Simulation summary

Within r2SCAN, a dilute La solute in GaTi8N4 (space group I4/m) is found to have a ΔH<sub>sol</sub>(La) of 2.11 eV, a La solution enthalpy at saturation of 2.36 eV and a misfit volume of La of 13.4 Å^3.

Within r2SCAN, a dilute La solute in HfNbC (space group Pmn21) is found to have a ΔH<sub>sol</sub>(La) of 2.95 eV, a La solution enthalpy at saturation of 2.95 eV and a misfit volume of La of 8.9 Å^3.

A dilute La solute in TaVB3 (space group Cmcm) was studied in r2SCAN, where its ΔH<sub>sol</sub>(La) equals 4.52 eV, its La solution enthalpy at saturation equals 6.17 eV and its misfit volume of La equals 14.1 Å^3.

A dilute La solute in W2N (space group P63/mmc) was studied in r2SCAN, where its ΔH<sub>sol</sub>(La) equals 4.11 eV, its La solution enthalpy at saturation equals 7.33 eV and its misfit volume of La equals 11.3 Å^3.

Within r2SCAN, the dilute limit of La doping in monoclinic Hf<sub>2</sub>CoSi<sub>2</sub> (space group C2/m) is found to have a ΔH<sub>sol</sub>(La) of 0.90 eV, a La solution enthalpy at saturation of 2.08 eV and a misfit volume of La of 14.0 Å^3.